Computed values

HSE06 hybrid DFT gives the point defect Co_{Sn} in rutile stannic oxide (No. 136) (charge 0, spin 1/2, about D2h symmetry, nucleus: Sn with 6 O at 2.06 to 2.07 Å, 5.85 Å from the atom with the most spin, mean of 4 alike) a spin density integrated over the atom's Voronoi cell of 0.000 electrons.
r2SCAN+rVV10 predicts that (Zn, Zr)-codoped w-AlN with Zn on 8.33% and Zr on 8.33% of cation sites (film orientation (0001), biaxial strain -3%, one Al40Zn4Zr4N48 SQS, switching path: uniform, via layered hexagonal) has a transition-state cell volume normalized per cation site of 19.59 Å³, a c/a ratio at the transition state of 1.564 and a computed energy gap (at the transition state) of 2.4 eV.